the aqueous cleavage of the Si-As bond of SiH2(OH)-AsH2 (a cluster model of arsenic-doped silicon) by HF (3 further explicit waters, etchant at 1 mol/L, associative path) was studied in LC-ωPBE-D3(BJ)/SMD//B3LYP-D4 (remark: this method missed its lab check), where its relative Gibbs energy of the pre-reactive complex (25 °C, separated reactants as zero) equals 23.0 kJ/mol, its free energy of activation from the separated reactants to the first transition state at 25 °C (Si–F bond formation with 2 hydrogen transfers) equals 52.6 kJ/mol, its Gibbs free energy of the intermediate (adduct) relative to the separated reactants at 25 °C equals 49.8 kJ/mol, its ΔG(separated reactants → TS2) for Si–As bond cleavage with 2 transfers of H at 25 °C equals 54.4 kJ/mol and its product-complex free energy at 25 °C, referenced to the free reactants equals -58.3 kJ/mol.
Within ωB97M-V//ωB97X-D3(BJ), dissociative electron capture by InBr to give In + Br⁻ in the gas phase (remark: not checked against measurements) is found to have a thermochemical threshold at 0 K of 0.54 eV.
MoCl5(ad) → MoCl4(ad) + Cl(ad) on β-Mo2N(001) (Mo/N-terminated) was studied in r2SCAN+rVV10//rev-vdW-DF2 (remark: this method puts whole depositions too far uphill; may include the slab's own magnetism), where its reaction energy relative to isolated adsorbed species, without coadsorbate interactions equals -1.10 eV.
H interstitial in amorphous In-Zn-O (In:Zn = 1:1) (mean over samples) was studied in hybrid DFT (HSE06) (remark: a learned potential made the glass; not checked against measurements; the RPA puts such levels lower in energy; some of its traps are shallow in r2SCAN, and may ionise in a larger cell), where its E_C − ε(+1/-1) with each charge state at its lowest-energy site equals -0.77 eV.